Computed values

compound; space group; system; functional; remark; result; lab value
C₂N₄O₄Te₃; C2/c, no. 15; +1.2% [010] uniaxial strain; HSE06+D3; -; "computed minimum direct band gap 1.368 eV; strain energy per atom 0.240 meV atom⁻¹; tension-positive uniaxial stress 0.458 GPa"; -
Sb₄Ta₂O₁₁; P-1, no. 2; -; HSE06; -; computed minimum direct band gap 3.773 eV; -
AgHF2; P63/mmc; -; HSE06; -; "computed minimum direct band gap 3.727 eV; hole effective mass (harmonic mean over directions) 5.152 m_0"; -
Cu₃NbSe₃Te; R3m, no. 160; -; SCAN; -; computed minimum direct band gap 1.913 eV; -
BaCaAl₄O₈; Pm, no. 6; -2.25% (100) biaxial strain, out-of-plane dimension fixed; PBEsol; -; computed minimum direct band gap 4.628 eV; -
AgGaO₂; Pna2₁, no. 33; -; HSE06; -; "computed minimum direct band gap 1.925 eV; median optical excitation energy 8.907 eV"; band gap = 2.18 eV (β, cristobalite structure)
BiAs₂PSe₂Te₄; Pm, no. 6; -; B3LYP; doubtful; computed minimum direct band gap 0.825 eV; -
CSe₂; Cmce, no. 64; -; M06-HF; -; "computed minimum direct band gap 7.944 eV; median optical excitation energy 9.617 eV"; -
GeSe₂; Fdd2, no. 43; -; PBEsol+D3; -; computed minimum direct band gap 1.643 eV; GeSe2 (P21/c): band gap = 2.5 eV (crystalline)
CsAuSe₂; P4/mbm, no. 127; -; r2SCAN; -; computed minimum direct band gap 1.466 eV; -
ordered Ba₀.₂₅Sr₀.₇₅O₂; Fmmm, no. 69; -3% [001] uniaxial strain, lateral dimensions fixed; vdW-DF; -; computed minimum direct band gap 1.798 eV; -
InGaSeTe; R3m; -; HSE12; -; computed minimum direct band gap 0.500 eV; -